crystal	case	method	remark	result
O-vacancy–2H complex near the interface of an orthorhombic Hf₀.₅Zr₀.₅O₂(100) layer on amorphous Al₂O₃	in the amorphous Al₂O₃, 0.7 Å away from interface 1	TASK	one site in one model; one charge is only metastable; the passivant doesn't stay bonded at the defect; the same calculation in HSE06 missed its lab check	ε(+3/+2) above the valence band of orthorhombic-phase Hf₀.₅Zr₀.₅O₂ 0.17 eV
α-quartz SiO2(0001) with 9.7 geminal silanols per nm²	C atom (in a molecule with no bond to the surface; bonded to 3 H and C) of intact adsorbed acetic acid, coverage 0.70 per nm²	r2SCAN+rVV10	-	bond length d(C-H) 1.09 Å; C–C bond length 1.49 Å; vertical offset Δz from the highest non-H atom of the pre-adsorption surface 2.9 Å